Compound, Space group, System, Theory, Result
La2PtO4, "Cmce, No. 64", -, BSE on r²SCAN, linear dichroism of the O K edge 0.96 Mb; depth of the O K edge's first peak under the conduction band by the Bethe-Salpeter equation -3.3 eV
CsAgO, I4/mmm, -, HSE06, calculated least direct gap 2.76 eV
CsCu3TiSe4, "P21/m, No. 11", -, HSE06, calculated least direct gap 2.49 eV
ZrSnO3, "R3m, No. 160", "temperature: 900, bands: hse06, carriers: holes, doping: 19", "AMSET without the carriers' screening of phonons (r²SCAN's bands fitted to HSE06's, with spin-orbit coupling)", share of polar phonons in the pure crystal's scattering of holes at 900 K 79 %; rate at which polar phonons scatter holes in the pure crystal at 900 K 681.9 per ps; Seebeck coefficient with 10¹⁹ holes per cm³ at 900 K by AMSET 576 μV/K
rock-salt SrPo, -, -, "PBEsol, with HSE06's band energies", "acoustic phonons' share of the holes' resistance, to the nearest 5% 0.00 %; momentum relaxation time of holes 21 fs; hole mobility from full matrix elements, along the best axis 92 cm²/(V s); size of the Seebeck coefficient with 10¹⁸ holes per cm³, by that model 410 μV/K; holes' density-of-states mass on HSE06's bands 0.54 mₑ; weighted hole mobility, the mobility times the density-of-states mass to the power 3/2 37 cm²/(V s)"
Zr4Ga2S, "C2/m, No. 12", -, r²SCAN, mean ε2 of the transitions between bands from 800 to 2500 nm 28.1; mean absorption of a small sphere in water from 700 to 1350 nm 5.6 μm² per μm³; mean absorption of a small sphere in water from 400 to 700 nm 15.3 μm² per μm³
Gd2PdAs2, "P63/mmc, No. 194", -, r²SCAN, calculated band gap 0.0 eV
LaBi3Te6, "R3m, No. 160", -, "r²SCAN, of the electrons alone, at long wavelengths", birefringence 0.926; refractive index 4.242
Mg4Te3Se, "P-4m2, No. 115", -, Boltzmann equation in r²SCAN+rVV10, "ratio of the best direction's lattice thermal conductivity to the worst's at 300 K by the Boltzmann equation in r2SCAN 1.24; lattice thermal conductivity in its worst direction at 300 K by the Boltzmann equation in r2SCAN 8.70 W/(m K); mean width of the phonons, as a share of their frequency, in r2SCAN with dispersion forces at 300 K 0.8 %; mean lattice thermal conductivity at 300 K by the Boltzmann equation in r2SCAN 10.09 W/(m K)"
Ca3PtZn2, "Pnma, No. 62", -, "r²SCAN, intrinsic part, bands filled at 300 K", spin Hall conductivity in r2SCAN with the spin along its own flow 219 ħ/e S/cm; spin Hall conductivity in r2SCAN -107 ħ/e S/cm
Ba2S3, "I41md, No. 109", -, r²SCAN, magnetic moment 0.0 μB/atom
LiNb2O5, P1, -, HSE06, largest atomic moment 0.41 μB; magnetisation 0.00 T; lead of parallel spins over the best other order -9 meV per magnetic atom